Calculated properties

RuNiCu5Al (Pmm2); DFT-r2SCAN; reflectance at 589 nm: 61.12 %; refractive index at 589 nm: 3.214; extinction coefficient at 589 nm: 3.913; refractive index at 193 nm: 1.444; extinction coefficient at 193 nm: 1.967